DFT results

Formula  System  Functional  Remark  Length of the O–O bond [angstrom]  d_O-Si [angstrom]  z − z(top heavy atom of the adsorbate-free surface) [angstrom]
low-cristobalite SiO₂ (101) facet terminated by single silanols at 4.9/nm²  O atom (in C4H12NO3Si; bonded to O and Si) of the adsorbed product of the step O-SiH2(NHtBu)* + O3 → O-SiH(NHtBu)(OOOH)* (earlier: SiH2(NHtBu)2 binds at O-H and loses NHtBu as tBuNH2), coverage 0.61 per nm²  r²SCAN+rVV10  the product may have lower forms  1.46  1.67  2.3